PET-MAD-S 1.6 (machine-learned potential) predicts that MgInN (P4/nmm) (remark: doubtful: it includes the strain energy of another functional's geometry) has a formation energy of -0.38 eV per atom.

PBEsol predicts that Ga4NP2As (Pmm2) has a formation energy of -0.31 eV per atom.

r2SCAN gives Pd₆InGe (Fmmm) a formation energy of -0.31 eV per atom.

MACE-MPA-0 (machine-learned potential) gives Na2YLaO4 (P2/m) a formation energy of -2.84 eV per atom.

r2SCAN+rVV10 predicts that Bi₃PS₃Te₃ (Pm) has a formation energy of -0.18 eV per atom.

PET-OMat-S (machine-learned potential) gives MgSiCo₂ (Fm3̄m) a formation energy of -0.31 eV per atom.

vdW-DF-C09 gives NaScPb2O6 (R3) a formation energy of -1.81 eV per atom.

PET-MAD-S 1.6 (machine-learned potential) predicts that Ba2IrRhNb2F2 (P-4m2) has a formation energy of -1.38 eV per atom.

HSE06 gives Li₂MgSn (F4̄3m) a formation energy of -0.40 eV per atom.

PBEsol predicts that Ag2ZnSiO4 (C2/m) has a formation energy of -1.41 eV per atom.

WC gives SrRh2SiGe (I4mm) (remark: doubtful: it includes the strain energy of another functional's geometry) a formation energy of -0.89 eV per atom.

GAM gives B5P2AsSb2 (R3m) (remark: doubtful: it includes the strain energy of another functional's geometry) a formation energy of 0.23 eV per atom.

BLYP gives Lu₂O (P3̄m1) a formation energy of -1.85 eV per atom.

r2SCAN gives CaAu₄Bi₄ (I4/m) a formation energy of -0.24 eV per atom.

HSE06 predicts that Mg₃YLu₂Ir₂Au (Amm2) (remark: doubtful: it includes the strain energy of another functional's geometry) has a formation energy of -0.73 eV per atom.

PBEsol predicts that Zr₄HfMoN₆ (C2/m) has a formation energy of -1.35 eV per atom.